Computed values

[DFT (PBEsol)] Cr, slab model of the (111) surface, ~7 Å thick: density of states within about 0.2 eV of the Fermi level = 0.942 states/eV per atom
[DFT (PBEsol)] ScLaBiFeO6 [R3] (remark: not the ground state): formation energy = -2.39 eV/atom